DFT results

Crystal	Case	Method	Remark	log₁₀ of the reaction probability per gas-surface collision at 300 °C, without blocking by the layer
CpRu(CO)2(C2H5)(ads) → CpRu(CO)2(C2H4)(ads) + H(ads) on Ru(10-15) at a C2H5 precoverage of 4.1 nm⁻²	1.69 nm² cell	harmonic transition-state theory on RPBE//rev-vdW-DF2	any barrier to entering the layer is left out; may be too fast, as any rise to the separated fragments isn't counted	-26.0
N2H4* dissociation to NH2NH* and H* on the Ir(111) surface at a Cp precoverage of 1.9 nm⁻²	1.61 nm² cell	harmonic transition-state theory on rev-vdW-DF2	this method missed its lab check on clean surfaces' barriers; the layer has a lower arrangement that the search missed; any barrier to entering the layer is left out	0.0
dissociation of adsorbed H2O2 into 2 adsorbed OH on Mo(110) at a Cl precoverage of 8.9 nm⁻²	1.12 nm² cell	harmonic transition-state theory on rev-vdW-DF2	this method missed its lab check on clean surfaces' barriers; the barrier may be too high, as the path starts above the reactants' lowest state; the layer rearranges into a higher form than its reference, and a lower one may exist; the saddle is mainly another motion than the bond's breaking	-9.6
O2* → 2 O* on Cp-precovered Rh(211) (1.7 Cp/nm²)	1.78 nm² cell	harmonic transition-state theory on r2SCAN+rVV10//rev-vdW-DF2	the same calculation in rev-vdW-DF2 missed its lab check on clean surfaces' barriers; the search may have missed a lower arrangement of the layer; any barrier to entering the layer is left out; the slab's lower magnetic state isn't used	0.0
the reaction MoO2Cl2* → MoO2Cl* + Cl* on Si-terminated tetragonal MoSi2(112) precovered with 7.3 H per nm²	1.24 nm² cell	harmonic transition-state theory on r2SCAN+rVV10//rev-vdW-DF2	the same calculation in rev-vdW-DF2 missed its lab check on clean surfaces' barriers; the surface itself rearranges; the layer rearranges into a higher form than its reference, and a lower one may exist; may be too fast, as any rise to the separated fragments isn't counted	0.0